MgNiF4 (space group Cmmm)
functional: DFT (PBE)
lattice constant a: 6.631 Å
lattice constant b: 6.680 Å
lattice constant c: 3.109 Å
density: 3.834 g/cm³
mean distance to the nearest neighbour: 2.021 Å
shortest distance between two atoms: 2.019 Å

In4TeSe2S (space group P3m1)
functional: PBE+D3(BJ)
lattice constant a: 4.073 Å
lattice constant c: 16.65 Å